{"formula": "O elimination from adsorbed IrO(chd), giving Ir(chd)* and O*, on Ir(100)", "case": "chd: 1,3-cyclohexadiene", "xc": "optB88-vdW//rev-vdW-DF2", "remark": "this method puts whole depositions too far uphill", "ΔE of reaction with adsorbates at infinite separation [eV]": -0.23}
{"formula": "substitutional Nb on the Zr site in amorphous Zr41Si11N48", "case": "averaged over the different sites", "xc": "r2SCAN", "remark": "not checked against measurements; a learned potential made the glass", "substitutional defect formation energy (bulk Nb and bulk Zr reservoirs) [eV]": 1.31}